According to MACE-MPA-0 (machine-learned potential), AgBaLaTeO6 in F-43m has a mean atomic volume of 15.1 Å3/atom.